First-principles data

Within r2SCAN meta-GGA, Al on Hf's site next to W on Hf's site in monoclinic HfO2 [P21/c] (in its lowest form at each charge) (remark: the supercell may bias an open shell's anisotropy; not checked against measurements) is found to have a lowest principal elastic dipole moment at charge 0 (positive sign: defect expands the lattice) of -24.4 eV, a median of the three elastic dipole tensor eigenvalues for the defect with charge 0 (positive when the crystal tends to expand) of -10.6 eV and an elastic dipole tensor, max. principal value (q = 0, > 0 for expansion) of -5.7 eV.